GaSn<sub>3</sub>S<sub>7</sub> in No. 2, no spin by r²SCAN+rVV10 -> calculated E<sub>gap</sub> 0.54 eV
LiGdHfO4 in Pnnm by r²SCAN+rVV10 -> crystal density 7.76 g/cm³, formation energy ΔE<sub>cp</sub> relative to the most competing phases 10 meV per atom, cohesion energy 6.92 eV/atom